Calculated properties

1. Cd2Zn3S4Se [R3m], on the lattice of Mg2Zn3S4Se: PBE hole effective mass (harmonic mean over directions) 0.386 m0
2. trigonal AlScYN₃ [P3m1], in the unit cell of YScGaN₃: PET-MAD-S 1.6 (machine-learned potential) elastic constant C44 116.9 GPa, Voigt-Reuss-Hill Poisson ratio ν_VRH 0.249, longitudinal wave velocity of the polycrystalline aggregate 7.925 km s⁻¹, transverse elastic wave velocity in the polycrystal 4.579 km s⁻¹, Debye temperature ΘD from the average sound velocity 666.3 K
3. orthorhombic Li₂SiO₃ (dilithium metasilicate) [Cmc2₁], -2.4% biaxial strain parallel to (100): LDA average electron effective mass 0.58 m0
4. Zn3PBi [Pmm2], +2.4% biaxial strain in the (001) plane, other dimensions held: PBEsol average nearest-neighbor distance 2.550 Å, minimum first-shell distance around P 2.453 Å, longest P bond length in the first coordination shell 2.520 Å